First-principles data

## monoclinic K4Pr2Se3S4 [P2, no. 3]
r²SCAN+rVV10 results
shear modulus: 20 GPa
elastic modulus: 50 GPa

## Cu2(NH3)4SO4 [I-4]
r²SCAN+U results
shear modulus: 7 GPa
elastic modulus: 20 GPa

## CuIn2PSe2 [I-4m2]
r2SCAN results
shear modulus: 26 GPa
elastic modulus: 70 GPa

## Tl2Hg2ZnS4 [C2/c]
r²SCAN+rVV10 results
shear modulus: 16.1 GPa
elastic modulus: 40.8 GPa

## Pd2BeB [Amm2]
PBEsol results
shear modulus: 79 GPa
elastic modulus: 213 GPa

## Zn2GaSbSe2 [Imm2]
r2SCAN results
shear modulus: 31 GPa
elastic modulus: 78 GPa

## orthorhombic Sc3B3N [Cmcm, no. 63]
PBEsol results
shear modulus: 149 GPa
elastic modulus: 349 GPa

## tetragonal WSi2
r2SCAN results
shear modulus: 208 GPa
elastic modulus: 482 GPa
experimental value: shear modulus 204 GPa, Young's modulus 467.9 GPa